Task: estimate the r²SCAN result for BaF6V (No. 166).
Answer: largest single-site spin moment (m_max) 0.960 μ_B

Task: estimate the HSE result for CoGeLa (No. 129) (spin-polarized, FM).
Answer: calculated E_gap 0.00 eV

Q: What does PET-MAD-S 1.6 (machine-learned potential) give for BaF6Si (No. 225)?
A: The ΔHf is -3.77 eV atom⁻¹.
Measurements on BaF6Si (R-3m) find a formation enthalpy of -2894 kJ/mol (298 K).

Q: What does GGA-PBEsol give for Co3Pd5 (No. 123)?
A: The mean atomic volume is 13.2 Å³/atom.

Q: What does evGW@r²SCAN give for SiSn (P-3m1) (+2% uniaxial strain along [11-20]) (remark: doubtful)?
A: The calculated minimum direct band gap is 0.626 eV.

Task: estimate the HSE result for CsAlTe2 (Immm) (at 2 GPa).
Answer: calculated minimum direct band gap 2.668 eV

Q: What does HSE give for NbAl5 (R32)?
A: The ΔHf is -0.29 eV atom⁻¹.

Task: estimate the GGA-PBEsol result for CuSb3Ta2 (No. 115).
Answer: mean atomic volume 19.2 Å³/atom